Simulation summary

1. bare rutile SnO2(110), ordered monolayer of the amine C8H19N (R-NH2 → RNH2*, R = octyl), 3.11 molecules per nm², 2 per cell: BEEF-vdW on rev-vdW-DF2 geometries (remark: not checked against measurements; sensitive to the slab's thickness) average reaction energy per adsorbate (uncoated surface and gas as reference, negative = favourable) -1.81 eV
2. hydroxylated anatase TiO₂(001) surface (4.7 terminal OH/nm²), In atom (bonded to 3 C, and to O of the surface) of intact adsorbed InMe3, coverage 0.78 per nm²: HSE06 ΔSCF on r²SCAN+rVV10 geometries (remark: not checked against measurements; the real surface's full reconstruction is left out) indium 3d5/2 core-electron binding energy relative to that of In bonded to 3 C in an isolated In(CH₃)₃ molecule -1.39 eV
3. amorphous In-Ga-Zn oxide (In:Ga:Zn = 1:3:2), O atom (neighbours Ga at 1.85 Å (which has 4 O), Zn at 1.88 Å (4 O), Ga at 1.92 Å (4 O)), defect-free, quenched sample 8, 1 eV broadening, energy scale calibrated to ZnO's measured peak: LAK with a full core hole on r²SCAN geometries (remark: not checked against measurements; a learned potential made the glass) O K-edge XAS peak cross-section (1st of 3 peaks) 1.43 Mb, σ_abs at O K-edge peak 2 of 3 0.87 Mb, O K-edge absorption cross section at the 3rd of 3 peaks 0.38 Mb
4. gas-phase dissociation MnCp(CO)2(PF3) → MnCp(CO)(PF3) + CO: r²SCAN-D4//ωB97X-D3(BJ) (remark: not checked against measurements; the double hybrid and the other functionals disagree; a ground state's spin is unsure) 0 K bond dissociation energy 2.57 eV